Simulation summary

We ran r²SCAN+rVV10 on wurtzite AlN with Zn on 8.33% of the cation sites and O on 8.33% of the anion sites (cell relaxed to zero stress, single Al44Zn4N44O4 SQS, all units switched together via the layered hexagonal phase) and found that its transition-state cell volume normalized per cation site is 19.73 Å³, its c/a ratio at the transition state is 1.286 and its calculated electronic band gap (at the transition state) is 3.52 eV. We ran CCSD(T)//ωB97X-D3(BJ) on the gas-phase dissociative ionization e⁻ + PbOF2 → PbF2 + O⁺ + 2 e⁻ (remark: not checked against measurements) and found that its thermochemical reaction threshold ΔE(0 K) is 14.08 eV.